First-principles data

1. MoGeSi (I4mm): PET-OMat-S (machine-learned potential) bulk modulus B$_0$ 175 GPa
2. Ni$_3$Al$_4$ (C2/m): MACE-MPA-0 (machine-learned potential) bulk modulus B$_0$ 151 GPa
3. ScCu$_3$In$_2$O$_6$ (C2/m): PBEsol bulk modulus B$_0$ 137 GPa
4. CdSnPbCl₆ (P312, #149): PET-OMat-S (machine-learned potential) bulk modulus B$_0$ 33 GPa
5. CuGaSSe (P3m1): PET-OMat-S (machine-learned potential) bulk modulus B$_0$ 62 GPa
6. TiMo$_3$CN$_3$ (P3m1): PET-MAD-S 1.6 (machine-learned potential) bulk modulus B$_0$ 267 GPa
7. ordered Hf$_{0.5}$Zr$_{0.5}$C (P4/mmm): r²SCAN bulk modulus B$_0$ 238 GPa
8. ordered Al$_{0.75}$Ga$_{0.25}$As (P$\bar{4}$3m): PBEsol bulk modulus B$_0$ 72 GPa
9. PbCdSSe (R3m): MACE-MPA-0+D3(BJ) (machine-learned potential) bulk modulus B$_0$ 62 GPa
10. ZnCdSe2 (P-4m2): PBE+D3(BJ) bulk modulus B$_0$ 30 GPa
11. Ti$_3$IrSi$_4$ (Pm): LDA bulk modulus B$_0$ 178 GPa
12. diamond cubic Si (Fd-3m): PBEsol bulk modulus B$_0$ 94 GPa; vs measured: bulk modulus 99 GPa (diamond)